Compound  Space group  Case  Method  Remark  Result
RhAuIn4  -  (101) film, about 7 Å thick ({111} on the underlying cubic axes), with Tl for the outermost In  DFT-LDA  -  calculated E$_{g}$ 0.00 eV
CuHf$_{6}$Zn$_{5}$  C2/m, monoclinic  gallium atom occupying a zinc lattice site ($\mathrm{Ga_{Zn}}$) (site 1 of 3), 1 of 10 replaced  mBEEF  doubtful: it includes the strain energy of another functional's geometry  substitution energy E$_{sub}$ -0.66 eV
ordered Cd$_{0.5}$Mg$_{0.25}$Zn$_{0.25}$S$_{0.25}$Te$_{0.75}$  Cm, monoclinic  -  PET-OMat-S (machine-learned potential)  -  highest phonon frequency at q = 0 for the cell used in the calculation 269.9 cm-1; E$_{mix}$ (ref. Cd$_{2}$Zn$_{2}$STe$_{3}$ and Cd$_{2}$Mg$_{2}$STe$_{3}$, both P3m1) 2.240 meV per atom
Ca$_{2}$F$_{8}$Rh (001) surface  C2/m, monoclinic  8.5 Å thick  r2SCAN+D3(BJ)  -  ionization energy 6.43 eV
ordered Cd$_{0.6}$Zn$_{0.4}$Se$_{0.8}$Te$_{0.2}$  R3m, rhombohedral  neutral missing zinc atom ($\mathrm{v_{Zn}}$) (next to 3 Se and 1 Te), 40-atom supercell, elemental reference states  PET-OMat-S (machine-learned potential)  -  E$_{form}$ 2.04 eV
Cu$_{2}$IrNi (110) surface  P4mm, tetragonal  9.2 Å thick  DFT-LDA  -  work function φ 5.35 eV
Cl$_{2}$KTl (11$\bar{2}$0) surface  R3m, rhombohedral  4.3 Å thick  HSE06 hybrid DFT  -  E$_{vac}$ − E$_{CBM}$ 1.44 eV
cubic antiperovskite Ca$_{3}$GeO  -  -  r2SCAN meta-GGA  -  polycrystalline longitudinal sound velocity 6.464 km s⁻¹; aggregate shear-wave velocity V$_{S}$ 4.090 km s⁻¹; Debye characteristic temperature from elastic data 485.8 K
barium metatantalate (BaTa$_{2}$O$_{6}$)  P$\bar{3}$1m, trigonal  (11$\bar{2}$0) surface, 8.0 Å thick  BEEF-vdW  -  ionization energy 7.68 eV
CoCu$_{2}$ (110) surface  P2/m, monoclinic  8.5 Å thick  DFT-LDA  -  net magnetization 0.54 μ_B/atom
CdMgSSe$_{2}$Zn  C2, monoclinic  -  SOGGA11-X  -  calculated E$_{g}$ 4.36 eV
Zr2RuSi2  Immm  -  r2SCAN meta-GGA  -  unit cell dimension a 3.834 Å; b-axis length 5.284 Å; c-axis length 8.255 Å; ρ$_{calc}$ 6.746 g/cm^3; mean distance to the closest neighbouring atom 2.563 Å; mean separation ⟨d⟩ between ruthenium and its 4 closest neighbors 2.395 Å